DFT results

| crystal | space group | case | method | result |
|---|---|---|---|---|
| rock-salt magnesium telluride | - | (2 1 0) facet | r²SCAN | surface energy per unit area 0.39 J/m² |
| Pr3Ru2Ge2 | Pbcm | - | r²SCAN | incompressibility 94 GPa |